Calculated properties

## Br<sub>4</sub>Cl<sub>2</sub>CsLiTe in C2, at 8 GPa
PBEsol results
remark: doubtful
electron effective mass: 0.92 m_e